Computed values

compound  case  method  remark  polarisation switching barrier [meV per formula unit]  energy of the polarization-reversed state with respect to the starting state, for a fixed dopant arrangement [meV per formula unit]  spontaneous polarisation along c, taken as half the switched charge [μC/cm2]
polar Pca2₁ phase of ZrO2 with 6.25 cat.% Y and compensating vacancies on 1.56% of O sites  Zr30Y2O63 SQS (one configuration), (111) film strained biaxially by 0%, collective polarization reversal with role reversal of polar and spacer layers  DFT (PBEsol)  not checked against measurements  32.4  16.2  48.3
Pca21-phase ZrO2 in which Ce fills adjacent cation planes normal to a in turn, on 12.5% of the cation sites  zero stress, Zr28Ce4O64 supercell, homogeneous polarization switching via the tetragonal phase  DFT-LDA  not checked against measurements  17.8  -0.1  51.7